Task: estimate the PBEsol result for Zr2Hf2Ge3 (C2/m, No. 12).
Answer: density of states N(E) averaged over approximately E_F ± 0.2 eV 0.491 states/eV per atom

Task: estimate the SevenNet-0 (machine-learned potential) result for Y3Ni2CuAl3 (P-62m, No. 189).
Answer: lowest ω_opt(Γ) (< 0 if imaginary) 87.94 cm^-1